Computed values

- ZrN (Fm-3m), one-dimensional strain normal to (100), laterally clamped: r²SCAN bond distance r_Zr–N (bond with the largest elongation, ε_tensile = 0%) 2.293 Å, bond distance r_Zr–N (bond with the largest elongation, ε_tensile = 1.2%) 2.321 Å, bond distance r_Zr–N (bond with the largest elongation, ε_tensile = 3%) 2.362 Å, bond distance r_Zr–N (bond with the largest elongation, ε_tensile = 6%) 2.431 Å, bond distance r_Zr–N (bond with the largest elongation, ε_tensile = 9%) 2.499 Å